DFT (r2SCAN) run on bare p(2×2) buckled-dimer (100) surface of silicon modified by adding 5.1 hydrogen atoms per square nanometer, recoil ejection of SiH from the surface, COM kick to SiH along the outward normal, 3 Si-Si bonds to slab, group's Si at depth 1.39 Å from topmost atom, A_cell = 1.18 nm², T = 0 K (remark: Bader's method divides the host's own bonds unreliably) finished: net atomic charge from Bader analysis of the Si atom about to be kicked = 0.71 e, avg. Bader charge (bonded Si neighbors, pre-kick) = 0.18 e